Simulation summary

near-interfacial V_O in model 2 of an amorphous SiO2/InGaZnO4 bilayer, both layers amorphous (1.8 angstroms inside the SiO2 (amorphous) from interface 2) was studied in HISS (remark: one site in one model; a metastable level in HSE06; the same calculation in HSE06 missed its lab check), where its thermodynamic charge-state transition energy (+1/0) measured from the valence band top of amorphous InGaZnO4 equals 2.89 eV.
the process SeOBr(g) + e⁻ → SeO(g) + Br⁺(g) + 2e⁻ was studied in ωB97M-V//ωB97X-D3(BJ) (remark: not checked against measurements), where its thermochemical threshold Eth(0 K) equals 13.41 eV.
Within harmonic transition-state theory on optB88-vdW//rev-vdW-DF2, the reaction CO* → C* + O* on Mo(110) precovered with 12.5 CO per nm² (1.12 nm² cell) (remark: the same calculation in rev-vdW-DF2 missed its lab check on clean surfaces' barriers; the barrier may be too high, as the path starts above the reactants' lowest state) is found to have a log10 of the rate constant of the forward reaction in s⁻¹ at 200 °C of -5.5, a log10 of the rate constant of the forward reaction in s⁻¹ at 300 °C of -2.4, a log10 of the rate constant of the forward reaction in s⁻¹ at 400 °C of -0.2, a 300 °C reverse rate constant per site at unit coverages, log10(k/s⁻¹) of -6.6 and a decadic logarithm of the reactive sticking coefficient at 300 °C in the absence of blocking by the layer of -11.3.
Within rev-vdW-DF2, the adsorbed acetylacetonato complex AlH2(acac) on Rh(111) (acac: acetylacetonate) (remark: this method missed its lab check; some starts fell apart, so it may be short-lived) is found to have an adsorption energy, with more negative values meaning stronger binding of -2.59 eV and a formation energy relative to Al(s), CH4(g), H2O(g) and H2(g) of 1.64 eV.
Within r2SCAN, an O atom (neighbours Ga at 1.83 Å (which has 4 O), Zn at 1.95 Å (4 O), Zn at 1.98 Å (4 O); 2.85 Å from the defect) at an O vacancy holding one H (charge -1; as H on metal; the missing O was bonded to 1 In, 2 Ga and 1 Zn; nearest metals Zn at 1.5 Å, Ga at 1.8 Å, Ga at 2.1 Å, Zn at 2.6 Å and In at 3.6 Å) in amorphous phase of In-Ga-Zn-O with 2:3:1 cation stoichiometry (remark: such values missed their lab check; a learned potential made the glass; metals trap two of the electrons, and in HSE06 such forms are almost never as stable as charge +1) is found to have a nuclear quadrupole coupling constant C_Q of ¹⁷O of 5.27 MHz and an electric field gradient asymmetry parameter of 0.21.
P replacing Ga in AsGa (N↑ − N↓ equivalent to 0 μB at q = +2 and 1 μB at q = +1) was studied in HSE06 + one-dimensional multiphonon theory (remark: other routes probably dominate; depends on where the coupling is taken; such values missed their lab check badly, and real capture can be far faster), where its direct nonradiative multiphonon hole capture cross section at room temperature, initial charge state +1 equals 9.8e-22 cm², its direct nonradiative multiphonon hole capture cross section at T = 150 K, initial charge state +1 equals 3e-24 cm², its direct nonradiative multiphonon hole capture cross section at T = 450 K, initial charge state +1 equals 2.5e-20 cm², its hole capture coefficient Cp at room temperature by direct multiphonon capture, initial charge state +1 equals 1.5e-14 cm³/s and its activation energy of the hole capture cross section near 300 K for charge state +1 equals 0.22 eV.
a single O adatom on bare tetragonal W2N(001), of the β-Mo2N type was studied in transition-state theory on RPBE with rev-vdW-DF2's prefactor (remark: the same calculation in r2SCAN+rVV10 missed its lab check on barriers; the surface is metastable, as it has a lower form), where its jump rate per path in the next-easiest direction after the easiest at 25 °C equals 15 s⁻¹, its jump rate per path in the next-easiest direction after the easiest at 100 °C equals 3100 s⁻¹, its jump rate per path in the next-easiest direction after the easiest at 250 °C equals 1.3e+06 s⁻¹ and its jump rate per path in the next-easiest direction after the easiest at 400 °C equals 3.8e+07 s⁻¹.
the nitrogen–lead neutral-atom pair in isolation (lowest-energy state found, with respect to the isolated atoms) was studied in scalar-relativistic MP2 (remark: not checked against measurements), where its interatomic potential energy U(r) at r = 0.7 Å equals 303.0 eV.
Within transition-state theory on RPBE//r2SCAN+rVV10, the reaction PH3(g) → PH2* + H* (dissociative adsorption) at the two atoms of one dimer (bare Si and bare Si) on clean strained Si(001)-(2×1), ε∥ = −3.0% (in-plane supercell area 2.22 nm²) (remark: r2SCAN+rVV10 missed its lab check on barriers) is found to have a log10 k_ads→TS (k in s⁻¹) at 800 °C of 9.5 and a log10 k_ads→TS (k in s⁻¹) at 1000 °C of 10.0.
an isolated slab with 8 metal-atom layers built from bulk P21/c HfO2 in the (-101) orientation (with 3 adsorbed HF per face in a 35 Å² surface unit cell) was studied in r2SCAN on r2SCAN+rVV10 geometries (remark: not checked against measurements), where its surface formation energy (mean of both faces, relative to the crystal and free HF at 0 K) equals -1.05 J/m2, its relative energy (references: bulk monoclinic P21/c and free HF, 0 K) equals -285.4 meV per cation and its binding energy per adsorbed HF relative to the pristine film (negative for favorable binding) equals -1.927 eV.
interstitial O in a stack of amorphous SiO2 between W(110) electrodes with 1.8 more O per nm² (8.6 Å from the electrode's outer plane at interface 2, in the amorphous SiO2, 8.8×10¹³ per cm²) was studied in r2SCAN (remark: one site in one model; a lone defect's would differ; only one void was searched; not checked against measurements), where its E_f at the electrode's EF (O2 molecule reference) equals 0.79 eV.
O on a lattice site in Ge (at the measured lattice, charge 0, C2v symmetry, local vibrational mode: the highest of 2, an asymmetric Ge-O-Ge stretch) was studied in HSE06, where its vibrational wavenumber in the harmonic approximation using a cell with 64 sites and a single k point equals 617 cm⁻¹.
Within rev-vdW-DF2, an ordered monolayer of the phosphonic acid C10H6F17O3P (R-PO(OH)2 → RPO3H* + H*, R = 1H,1H,2H,2H-perfluorodecyl, H* on a surface anion) on bare anatase TiO2(101) (2.07 molecules per nm², 2 per cell) (remark: this kind of calculation missed its lab check) is found to have a coating thickness t (highest atom of the surface before coating to highest atom of the monolayer, H ignored) of 10.2 Å.
Within rev-vdW-DF2, the band of the bend of NH bonded to three Ga (12 modes per cell) on GaN(10-10), with one F on each top Ga and one H on each top N (1.0 nm² per periodic cell) is found to have a harmonic vibrational frequency (intensity-weighted average) of 970 cm⁻¹.
Within r2SCAN, V_O near the a-ZrO2/a-Al2O3 interface (d = 0.3 Å from interface 2 into a-Al2O3, first shell 1 Al / 2 Zr, EF = EV (a-ZrO2), μ ref. O2 molecule) (remark: one site in one model; not checked against measurements) is found to have a formation energy (q = +1) of 3.47 eV and a formation energy (q = 0) of 6.30 eV.
Within transition-state theory on rev-vdW-DF2//r2SCAN+rVV10, aniline adsorbed on 4H-SiC(0001), with one OH on each top Si atom (0.98 nm² cell, gas at 10 Pa) (remark: not checked against measurements; on the hexagonally stacked one of this polytype's two terraces) is found to have a base-10 logarithm of the equilibrium fractional coverage of the intact adsorbate at 250 °C, without reactions of -8.3.